{"formula": "OH overlayer on Pt(111)", "case": "A = 1.29 nm²", "xc": "rev-vdW-DF2", "remark": "at best metastable in rev-vdW-DF2", "ΔEf per adsorbate at 7.0 nm^-2 vs. H2O(g) and H2(g), mean [eV]": 0.45, "ΔEf per adsorbate at 15.5 nm^-2 vs. H2O(g) and H2(g), mean [eV]": 0.58}
{"formula": "freestanding (001)-oriented antipolar Pbca HfO2 thin film with a thickness of 4 cation layers", "case": "indices based on a 10.0 × 5.2 × 5.0 Å unit cell, bare surfaces", "xc": "r2SCAN+rVV10", "remark": "not checked against measurements", "d_1,2 (cation layers numbered from the surface, mean of both surfaces) [Å]": 2.275, "d_2,3 (cation layers numbered from the surface, mean of both surfaces) [Å]": 2.605}
{"formula": "gas-phase dissociation SnMeCl2⁺ → SnCl2 + CH3⁺", "xc": "ωB97M-V//ωB97X-D3(BJ)", "remark": "not checked against measurements", "energy of dissociation at 0 K [eV]": 2.92}
{"formula": "interstitial F in amorphous In-Ga-Zn-O with an In:Ga:Zn atomic ratio of 3:2:1", "case": "fluoride site at q = -1, bond lengths F–In 2.07 Å and F–Zn 2.11 Å, EF at the CBM, referenced to ½F2", "xc": "HISS", "remark": "a learned potential made the glass; not checked against measurements; one site in one model", "charged-state formation energy (q = -1) [eV]": -3.68}
{"formula": "clean NiSi(010) slab (Miller indices referred to the Pnma cell with b shortest)", "case": "C atom (bonded to 3 H and N; one of 2 alike) of intact adsorbed HNMe2, areal coverage of 0.89 per square nanometer", "xc": "PBEsol ΔSCF on r2SCAN+rVV10 geometries", "remark": "not checked against measurements; the thin slab distorts; the surface is metastable, as it has a lower form", "core-level C 1s binding-energy shift (relative to C bonded to 3 H and N in gaseous HNMe2, after adding the adsorbate-free surface's work function) [eV]": -0.44}
{"formula": "gas-phase SiCl2(OH) fragmenting into SiCl(OH) and atomic chlorine", "xc": "CCSD(T)//ωB97X-D3(BJ)", "remark": "not checked against measurements", "ΔE_diss(0 K) [eV]": 2.65}
{"formula": "star-C4 adsorbed on Ir(111)", "case": "star-C4: three bare carbon atoms around a fourth", "xc": "RPBE//rev-vdW-DF2", "remark": "the same calculation in rev-vdW-DF2 missed its lab check", "formation energy relative to CH4(g) and H2(g) [eV]": 8.45}
{"formula": "symmetric Σ13(320) grain boundary in FCC Rh with tilt axis [001]", "xc": "LAK + Landauer transport", "remark": "the same calculation in r2SCAN missed its lab check", "AR [fΩ m²]": 0.231, "average probability of electron reflection [%]": 35.3, "Landauer–Büttiker conductance per unit area [×10¹⁵ S/m²]": 1.527}